Simulation summary

bare W(110), surface W atom (bonded to 10 W, and to O of the adsorbate; 0.1 Å above the adsorbate-free surface's top heavy atom) beside reacted CoCp(CO)2 (split into C6H5CoO (on W) and CO (on W)), coverage 0.88 per nm²
functional: r²SCAN+rVV10
remark: other products may be lower
d_min(W–W): 2.70 Å
longest W–W bond length: 3.20 Å
r(W_surf–O_ads): 2.35 Å